First-principles data

BiInTe2(21-34) surface [R-3m, No. 166] | r2SCAN+rVV10 | surface energy 0.42 J/m²
hcp Ti(20-21) surface | r2SCAN meta-GGA | surface energy 2.21 J/m² [experimental value: Ti (P63/mmc): mean surface energy = 1.7 J/m²]
C2GeTi3 MAX phase(10-10) surface | r2SCAN meta-GGA | surface energy 2.00 J/m²
BiCsHg3(211) surface [I4mm, No. 107] | r2SCAN+rVV10 | surface energy 0.37 J/m²
Fe3Ni(0001) surface [P6_3/mmc, No. 194] | r2SCAN meta-GGA | surface energy 2.18 J/m²
Sc2Si3(110) surface [Fdd2, No. 43] | r2SCAN meta-GGA | surface energy 1.10 J/m²
HfN2Zn(110) surface [Pna2_1, No. 33] | r2SCAN meta-GGA | surface energy 1.68 J/m²
ordered NiGe0.25Si0.75(011) surface [P2_1/m, No. 11], NM calculation | r2SCAN meta-GGA | surface energy 1.80 J/m²
Hf3N(10-10) surface [R-3c, No. 167] | r2SCAN meta-GGA | surface energy 2.33 J/m²
C3Te2Y6(0001) surface [R-3m, No. 166] | r2SCAN meta-GGA | surface energy 0.77 J/m²
Co3MnSi4(21-31) surface [R3, No. 146] | r2SCAN meta-GGA | surface energy 2.18 J/m²
LaSbTe(001) surface [Pnma, No. 62] | r2SCAN+rVV10 | surface energy 0.84 J/m²
Rh3Sc2Zn(11-20) surface [P-3m1, No. 164] | r2SCAN meta-GGA | surface energy 1.85 J/m²
ZrZn [Pm-3m], (210) surface | r2SCAN+rVV10 | surface energy 2.22 J/m²
LaLiNdO6Sb(011) surface [P-1, No. 2] | r2SCAN meta-GGA (remark: perhaps lowered by a distortion) | surface energy 1.23 J/m²
CdMgY(11-20) surface [P-62m, No. 189] | r2SCAN meta-GGA | surface energy 1.07 J/m²
Ag6MnCl12 [R-3], (0001) surface | r2SCAN+rVV10 | surface energy 0.20 J/m²
C5N4(310) surface [I-43m, No. 217] | r2SCAN meta-GGA | surface energy 0.10 J/m²
Al3MnTa2(21-31) surface [R-3m, No. 166] | r2SCAN meta-GGA | surface energy 2.26 J/m²
Tb3GaC [Pm-3m], (100) surface | r2SCAN meta-GGA | surface energy 1.13 J/m²
V-phase AlSc2Si2(310) surface | r2SCAN meta-GGA | surface energy 1.34 J/m²
InO4P(110) surface [Pnma, No. 62] | r2SCAN meta-GGA | surface energy 0.75 J/m²
Cr2O4Sr(011) surface [Pmmn, No. 59] | r2SCAN meta-GGA | surface energy 1.41 J/m²
Hf3N2O3(100) surface [Cmcm, No. 63] | r2SCAN meta-GGA | surface energy 1.34 J/m²